Simulation summary

PBEsol gives cubic Ni$_2$AuIn (space group Pm$\bar{3}$m) an E$_{form}$ of -0.08 eV atom⁻¹.
r2SCAN predicts that Bi2TaAsO8 (space group P2/c) has an E$_{form}$ of -1.86 eV atom⁻¹.
optB88-vdW predicts that orthorhombic MgNi$_2$O$_3$ (space group Cmmm) (remark: doubtful: it includes the strain energy of another functional's geometry) has an E$_{form}$ of -1.41 eV atom⁻¹.
PET-MAD-S 1.6 (machine-learned potential) predicts that rhombohedral In$_4$GaSb$_5$ (space group R$\bar{3}$m) has an E$_{form}$ of -0.02 eV atom⁻¹.
PBEsol predicts that tetragonal CdAc$_2$O$_4$ (space group I4/mmm) has an E$_{form}$ of -2.54 eV atom⁻¹.
MACE-MPA-0 (machine-learned potential) gives monoclinic ZrNb$_4$ (space group C2/m) (remark: doubtful: it relaxed to a cell whose proportions differ from the given one's by over 8%) an E$_{form}$ of 0.04 eV atom⁻¹.
BEEF-vdW predicts that LuAgS2 (space group I41md) (remark: doubtful: it includes the strain energy of another functional's geometry) has an E$_{form}$ of -1.31 eV atom⁻¹.
r2SCAN gives orthorhombic UReB$_4$ (space group Cmmm) (remark: doubtful: the cells may be in different spin or electronic states, so their differences needn't come from the stated change) an E$_{form}$ of -0.55 eV atom⁻¹.
PET-OMAD-S (machine-learned potential) gives monoclinic Au$_4$Ag$_2$Bi$_3$ (space group C2/m) an E$_{form}$ of 0.06 eV atom⁻¹.
LAK gives trigonal PdAuIn$_2$ (space group P$\bar{3}$m1) an E$_{form}$ of -0.37 eV atom⁻¹.
TM gives cubic BaSrNiVO$_6$ (space group F$\bar{4}$3m) an E$_{form}$ of -2.37 eV atom⁻¹.
PBEsol predicts that rhombohedral IrNi$_3$Cu$_3$Al (space group R3m) has an E$_{form}$ of -0.06 eV atom⁻¹.